r2SCAN predicts that an O dangling bond (backed by one Ge) with added H near the interface of GeO2 on Ge(001) (model 2) (depth in a-GeO2 = 4.3 Å, relative to interface 2) (remark: one site in one model; a lower structure may be missing; includes a wider rearrangement of the stack; not checked against measurements) has a binding energy (positive if bound) relative to interstitial H 3.8 Å into the amorphous GeO2 (Fermi level at the VBM of Ge) of 1.83 eV, a binding energy (positive if bound) relative to interstitial H 3.8 Å into the amorphous GeO2 (Fermi level at mid-gap of Ge) of 1.69 eV and a binding energy (positive if bound) relative to interstitial H 3.8 Å into the amorphous GeO2 (Fermi level at the CBM of Ge) of 1.43 eV.